transition-state theory on HSE06-D3(BJ)//r2SCAN+rVV10 with a CCSD(T) cluster correction run on β-Si3N4(0001) with 6.0 NH2 and 6.0 NH per nm², reaction N-GaEt2* + N2H4 → N-GaEt(NHNH2)* + C2H6 (co-reactant's ligand exchange; following N-H* + GaEt3 → N-GaEt2* + C2H6; the grafted Ga is bonded to one N and one NH2 of the surface), 1.50 nm² cell (remark: r2SCAN+rVV10 missed its lab check on barriers) finished: log10(k/s⁻¹) from the adsorbed state at 100 °C = -10.9, log10(k/s⁻¹) from the adsorbed state at 200 °C = -5.8, log10(k/s⁻¹) from the adsorbed state at 300 °C = -2.5, log10(k/s⁻¹) from the adsorbed state at 400 °C = -0.1